Within r²SCAN+rVV10, the Si2H6 adsorption complex on clean Ru(0001) (coverage 0.99 per nm², reacted: split into Si2H2 (on Ru) and 4 × H (on Ru), 4 Si-H bonds opened) is found to have a shortest adsorbate–surface Si–Ru distance of 2.33 Å and a shortest adsorbate–surface H–Ru distance of 1.67 Å.